La8InAl7O24 (R-3), no spin
functional: r2SCANh
heat of formation: -3.52 eV/atom

Mg16Te8SeS7 (I-4)
functional: HSEsol
heat of formation: -1.26 eV/atom

Ta24W7Co (Fmmm)
functional: r2SCAN
heat of formation: -0.05 eV/atom

Ba3Ga3N5 (C2/c)
functional: r2SCAN
heat of formation: -0.70 eV/atom

ErBiO3 (R3c)
functional: r2SCAN+rVV10
heat of formation: -2.64 eV/atom

FeNiP (Pnma)
functional: r2SCAN
heat of formation: -0.44 eV/atom

NpTaO4 (P2/c)
functional: r2SCAN
heat of formation: -3.37 eV/atom

Ca8In15SbO32 (Cm), NSP calculation
functional: r2SCANh
heat of formation: -2.21 eV/atom

Y16CoW7O48 (P1)
functional: r2SCAN
heat of formation: -3.19 eV/atom

Sr8P5F (P1)
functional: r2SCAN+rVV10
heat of formation: -1.57 eV/atom

O1-nickel dioxide, NSP calculation
functional: r2SCAN+U
heat of formation: -0.69 eV/atom

cryolite-type Na3ScCl6
functional: r2SCAN+rVV10
heat of formation: -2.30 eV/atom

Ni2Ga3 (P-3m1)
functional: r2SCAN
heat of formation: -0.42 eV/atom

SrCa5O6 (C2/m)
functional: LDA
heat of formation: -3.28 eV/atom

Ba2MgTe3 (Pnma)
functional: r2SCAN+rVV10
heat of formation: -1.76 eV/atom

Sb2TeSe2 (R-3m), no spin
functional: r2SCAN+rVV10
heat of formation: -0.23 eV/atom

Gd3GaO6 (Cmc21)
functional: r2SCAN
heat of formation: -3.35 eV/atom

Sc2Cu3Si (P63/mmc)
functional: r2SCAN
heat of formation: -0.46 eV/atom

In6Se3S2 (R-3m)
functional: r2SCAN+rVV10
heat of formation: -0.53 eV/atom

CaSb2S2F4 (I4/mmm)
functional: r2SCAN
heat of formation: -2.15 eV/atom

MgScGaO4 (R3m)
functional: r2SCAN
heat of formation: -2.95 eV/atom

Hf4CuSi3 (Pmm2)
functional: r2SCAN+rVV10
heat of formation: -0.74 eV/atom

CaMnF5 (C2/c)
functional: r2SCAN+U
heat of formation: -3.41 eV/atom

LaY5Ag4 (P4/mmm)
functional: r2SCAN
heat of formation: -0.24 eV/atom

Ca3Al2N4 (C2/c)
functional: r2SCAN+rVV10
heat of formation: -1.39 eV/atom

NiCoAs2S2 (P21)
functional: r2SCAN
heat of formation: -0.42 eV/atom

CaFe3Si4O12 (C2)
functional: r2SCAN+U
heat of formation: -2.70 eV/atom

magnesium orthotellurate (R3)
functional: r2SCAN
heat of formation: -2.36 eV/atom

Ba2ZnSe3 (Pnma)
functional: r2SCAN
heat of formation: -1.88 eV/atom

Na3AgIn2 (Fd-3m)
functional: r2SCAN
heat of formation: -0.20 eV/atom

Ti6GaC4 (Pmmn)
functional: r2SCAN
heat of formation: -0.90 eV/atom

Rb2Ag2ZrSe4 (C222)
functional: r2SCAN+rVV10
heat of formation: -1.12 eV/atom